Compound; Space group; Functional; Result
Na2LiO3 (sodium lithium oxide); Cm, monoclinic; DFT-r2SCAN; "average bond length from Li to its 5 closest atoms 2.072 angstrom; average bond length from Na to its 5 closest atoms 2.357 angstrom"
LiAg3In2Cl6 (lithium silver indium chloride); C2, monoclinic; DFT-r2SCAN; "average bond length from Li to its 5 closest atoms 2.519 angstrom; average bond length from Ag to its 5 closest atoms 2.687 angstrom"